Computed values

Crystal  Space group  System  Method  Result
Pd2Si  P31m  bismuth incorporated on the palladium sublattice (Bi_Pd) (4-fold site), 1/18 substitution  DFT-HSE06  average DOS within approximately ±0.4 eV of the Fermi level 0.201 states/eV per atom
In3La3Zn8  C2/m  gallium incorporated on the indium sublattice (Ga_In) (8-fold site), 1/6 substitution  DFT-r2SCAN  average DOS within approximately ±0.4 eV of the Fermi level 0.480 states/eV per atom
antiperovskite CCo3Mg  -  -  DFT-r2SCAN  average DOS within approximately ±0.4 eV of the Fermi level 0.674 states/eV per atom; degree of spin polarisation around EF -4.67 %; maximum local spin moment 0.859 μ_B
C8HfTa3V4  Pm  tungsten incorporated on the vanadium sublattice (W_V) (site 2 of 4), 1/8 substitution  DFT-HSE06  average DOS within approximately ±0.4 eV of the Fermi level 0.310 states/eV per atom